DFT results

PBEsol gives lithium nitrate (LiNO3) in R-3c, no. 167 a calculated energy gap of 3.0 eV.